D019 Ti3Sn was studied in DFT-r2SCAN, where its formation energy equals -0.33 eV/atom.
Within DFT-r2SCAN, MgZnS2 (R3m) is found to have a formation energy of -1.32 eV/atom.
Within PET-OMat-S (machine-learned potential), MoWIr4Si2 (P4/mmm) is found to have a formation energy of -0.42 eV/atom.
Mg3VRh4 (R-3m, rhombohedral) was studied in vdW-DF3-opt1 (remark: doubtful: it includes the strain energy of another functional's geometry), where its formation energy equals -0.51 eV/atom.
Within PET-OMat-S (machine-learned potential), Ta2NiSi2 (P4/mbm, tetragonal) is found to have a formation energy of -0.45 eV/atom.
Within DFT-PBEsol, Ag2S3 (Immm) is found to have a formation energy of 0.23 eV/atom.
Within PET-OMat-S (machine-learned potential), SrNiPtSn2 (P4/nmm, tetragonal) is found to have a formation energy of -0.60 eV/atom.
Ti2Co3Sn2 (R3m, rhombohedral) was studied in DFT-r2SCAN (remark: doubtful: it includes the strain energy of another functional's geometry), where its formation energy equals -0.37 eV/atom.
TiCo6Al5 (Cmmm, orthorhombic) was studied in DFT-HSE06, where its formation energy equals -0.43 eV/atom.
NiAgSn6 (R-3, rhombohedral) was studied in PET-OMat-S (machine-learned potential), where its formation energy equals -0.01 eV/atom.
Within SCAN, MgScCuZn (P-43m, cubic) (remark: doubtful: it includes the strain energy of another functional's geometry) is found to have a formation energy of -0.28 eV/atom.
Mn4PdFe (Amm2, orthorhombic) was studied in MACE-MPA-0 (machine-learned potential), where its formation energy equals 0.06 eV/atom.
Within DFT-PBEsol, NaCuZrTe3 (Cmcm, orthorhombic) is found to have a formation energy of -0.71 eV/atom.
MgPb5Se6 (R32) was studied in MACE-MPA-0 (machine-learned potential), where its formation energy equals -0.58 eV/atom.
Zr2Ru3PtSi2Ge (Amm2, orthorhombic) was studied in PET-OMat-S (machine-learned potential), where its formation energy equals -0.71 eV/atom.
TbPd4Au (F-43m) was studied in SevenNet-0 (machine-learned potential), where its formation energy equals -0.59 eV/atom.
Within DFT-PBEsol, Ba2Cu2Cd2Te5 (P1, triclinic) (P1 order with 56% unlike pairs) is found to have a formation energy of -0.73 eV/atom.
Within DFT-r2SCAN, Cd2Hg3S5 (R3m, rhombohedral) is found to have a formation energy of -0.43 eV/atom.
Within r²SCAN+rVV10, B2PN (Amm2, orthorhombic) is found to have a formation energy of -0.34 eV/atom.
Within rSCAN, RhIn2 (Fm-3m, cubic) is found to have a formation energy of -0.40 eV/atom.
Within DFT-HSE06, Ca3MnBi2O9 (P-3m1, trigonal) is found to have a formation energy of -1.72 eV/atom.
In3GaAl2As6 (Cm, monoclinic) was studied in DFT-PBEsol, where its formation energy equals -0.29 eV/atom.
Within DFT-PBEsol, SnSi3 (P-4m2, tetragonal) is found to have a formation energy of 0.11 eV/atom.
Within DFT (LDA), Ag2Cu5 (I4/mmm) (remark: doubtful: it includes the strain energy of another functional's geometry) is found to have a formation energy of 0.08 eV/atom.
Within MS2, YZr2Co3 (P4/mmm, tetragonal) (remark: doubtful: it includes the strain energy of another functional's geometry) is found to have a formation energy of -0.39 eV/atom.
In4NP2As (Pm) was studied in GAM, where its formation energy equals 0.11 eV/atom.
Within DFT-r2SCAN, CsTl2TaSe4 (I-42m, tetragonal) is found to have a formation energy of -0.94 eV/atom.
Cu3SeF8 (C222) was studied in DFT-PBEsol, where its formation energy equals -1.32 eV/atom.
Within rVV10, zinc sulphide (ZnS) (P42/mnm, tetragonal) (remark: doubtful: it includes the strain energy of another functional's geometry) is found to have a formation energy of -0.88 eV/atom. When ZnS (phase not stated) is measured, the formation enthalpy is -205.98 kJ/mol, or -1.0674 eV/atom (298.15 K).
Sn5Ge4Si (Cm, monoclinic) was studied in DFT-r2SCAN, where its formation energy equals 0.05 eV/atom.
Within DFT-PBEsol, W3B4 (Immm, orthorhombic) is found to have a formation energy of -0.31 eV/atom.
IrCuC4 (Cmmm, orthorhombic) was studied in N12, where its formation energy equals 2.28 eV/atom.